First-principles data

According to r2SCAN, As substituting for Si at the coincidence interface of tetragonal MoSi2(110) with Ti-terminated TiN(111) (one solute atom per 0.71 nm², matched at 4:9 surface cells, rotated by 0.1°, TiN strained by 0.9% and 0.6%) (remark: not checked against measurements; an idealized interface, with no sites tried inside the TiN; the conductor would break within itself first) has an energy change on moving a substitutional solute atom from bulk MoSi2 to the TiN fracture surface of -2.11 eV.